First-principles data

- a W vacancy near the interface of amorphous HfO2 on monolayer WSe2, 3.2 Å into the monolayer WSe2 from interface 1, at a site bonded to 6 Se: r2SCAN+rVV10 (remark: one site in one model; the carrier is trapped on other atoms nearby; the same calculation in HSE06 missed its lab check) energy separation from the monolayer WSe2 VBM up to the (-1/-2) transition level 0.65 eV
- O vacancy near the interface of an amorphous Al2O3 layer on a WSe2 monolayer, 1.7 Å deep in the a-Al2O3 layer measured from interface 1, bonded to 3 Al: HSE06+D3(BJ) (remark: one site in one model; one charge is only metastable; this method missed its lab check) energy separation from the monolayer WSe2 VBM up to the (+1/0) transition level -0.08 eV, E_CBM(monolayer WSe2) − ε(+1/0) 1.83 eV, (+1/0) charge transition level above the VBM of amorphous Al2O3 2.31 eV, Ec − E(+1/0), amorphous Al2O3 3.13 eV